Computed values

NbNi₂Si₂ (space group I4/mmm) | HSE06 hybrid DFT | lowest optical phonon frequency at Γ (imaginary shown as negative) 162.1 cm^-1
VHfTaC₃ (space group Imm2) | DFT (PBEsol) | mean atomic volume 10.7 Å^3/atom
Hf₃SiO₈ (space group I4̄2m) | r2SCAN meta-GGA | theoretical electronic band gap 5.15 eV
Pb2MgSnSe4 (space group P2/m), +2.25% uniaxial strain along [010] | r2SCAN+rVV10+SOC | E_strain 2.517 meV/atom | axial stress under uniaxial loading (tensile positive) 1.371 GPa
Cs₂PdH₆ (space group Fm3̄m) | DFT (PBEsol) | Hill-averaged Poisson ratio 0.318 | longitudinal wave velocity of the polycrystalline aggregate 2.401 km/s | transverse sound velocity vt of the polycrystalline aggregate 1.240 km/s | θD from the mean sound velocity 153.7 K
Sr₄ZnTl (space group P4/mmm) | AM05 | average DOS within approximately ±0.2 eV of the Fermi level 0.692 states/eV per atom
HfPt₅ (space group P2/m) | MACE-MPA-0 (machine-learned potential) | mean atomic volume 16.2 Å^3/atom
CdInAsS (space group R3m), +0.75% uniaxial strain along [0001] | DFT (PBEsol) | E_strain 0.222 meV/atom | axial stress under uniaxial loading (tensile positive) 0.586 GPa
MnNi4Ga3 (space group R-3m) | DFT (PBEsol) | formation energy from the elements -0.35 eV per atom
GaBAsSb (space group I2₁2₁2₁) | DFT (PBEsol) | formation energy from the elements 0.09 eV per atom
Al2SbAs (space group P-4m2), 4 + 4 superlattice | r2SCAN meta-GGA | theoretical electronic band gap 1.15 eV
La₂FeAlO₆ (space group I4/m), +3% biaxial strain in the (001) plane | r2SCAN meta-GGA (remark: not the ground state) | average of the two in-plane principal stresses (tension taken as positive) 8.250 GPa